Calculated properties

GdSI (Pmmn, No. 59), 2D sheet, 2 layers by HSE06+D3(BJ) → magnetic moment per atom 2.33 μB/atom
Ti5Co4Cu (P4/mmm), (110) surface, 8.3 Å film by r2SCAN (remark: doubtful) → magnetic moment per atom 0.07 μB/atom